{"compound": "Pd4Pt2Au", "space_group": "C2/m", "method": "DFT-r2SCAN", "magnitude of ms(Pd) with SOC [μ_B]": 0.00, "magnitude of ms(Pt) with SOC [μ_B]": 0.00, "total spin magnetic moment with spin-orbit coupling [μB per formula unit]": 0.00}